Simulation summary

| crystal | system | functional | remark | result |
|---|---|---|---|---|
| bare MgO(100) | surface Mg atom (bonded to 5 O, and to O of the adsorbate; 0.1 Å above the adsorbate-free surface's top heavy atom; one of 4 alike) beside intact adsorbed Ti(OiPr)4, coverage 0.57 per nm² | r2SCAN ΔSCF on r2SCAN+rVV10 geometries | its lab check passed, but had no case like this; its calibration, in a metal, may not carry over | Mg 2p3/2 binding energy (referenced to the vacuum level of the adsorbate-free surface, calibrated to one measured line) 53.75 eV |
| uncovered (110) face of molybdenum | Mg atom (bonded to 4 C, and to 3 Mo of the surface) of intact adsorbed MgCp2, θ = 0.89 nm⁻² | r2SCAN ΔSCF on r2SCAN+rVV10 geometries | its lab check passed, but had no case like this; partly dissociated, with a bond stretched by over 18%; its calibration, in a metal, may not carry over | binding energy of the Mg 2p3/2 photoemission line (zero at the Fermi level, calibrated using one measured line) 49.79 eV |